vdW-DF2 predicts that zircon-type bismuth vanadate has an elastic constant C33 of 231 GPa, an elastic constant C44 of 32.9 GPa and an elastic constant C66 of 9.2 GPa.